Calculated properties

[r2SCAN+rVV10] titanium-doped Hf0.5Zr0.5O2 in the polar Pca2_1 phase, Ti on 6.25% of cation sites, Hf15Zr15Ti2O64 SQS (one configuration), (001) film strained biaxially by -1%, collective polarization reversal, o-t-o path: average displacement of the anions with respect to the cations = 0.589 Å, path-averaged dynamical charge of the anion = -2.00 e